Task: estimate the DFT (PBEsol) result for random substitution of aluminum by magnesium in scandium trialuminide (Al₃Sc) [Pm-3m, no. 221] (8% of Al sites, equivalent to 5.8 per 100 total lattice sites).
Answer: typical distance from Mg to the nearest Mg 3.32 Å, typical distance from Mg to the nearest Sc 2.94 Å, typical distance from Mg to the nearest Al 2.89 Å, typical distance from Sc to the nearest Sc 4.04 Å, typical distance from Sc to the nearest Al 2.86 Å and typical distance from Al to the nearest Al 2.87 Å